First-principles data

crystal	space group	theory	excess of the least direct gap over the band gap by DD-r2SCANH [eV]
Sn3GeO8	Immm	DD-r2SCANH with spin-orbit coupling	0.00
sillenite-type bismuth silicon oxide	-	DD-r2SCANH with spin-orbit coupling	0.26
BaZr(AsO4)2	C2/m	DD-r2SCANH with spin-orbit coupling	0.00
potassium triniobate	Cmcm	DD-r2SCANH with spin-orbit coupling	0.14
germanium diselenide	Fdd2	DD-r2SCANH with spin-orbit coupling	0.03
Sc2TiO5	Cmc21	DD-r2SCANH	0.04
Pb3HgNb2O9	Cm	DD-r2SCANH with spin-orbit coupling	0.07
HfZr3O8	P1	DD-r2SCANH with spin-orbit coupling	0.05
GaAl4Sb5	Imm2	DD-r2SCANH with spin-orbit coupling	0.29
Sr2SnSe3F2	Pnma	DD-r2SCANH with spin-orbit coupling	0.00
BiAsS3	Pnma	DD-r2SCANH with spin-orbit coupling	0.01
Sb2POF13	P21/c	DD-r2SCANH with spin-orbit coupling	0.02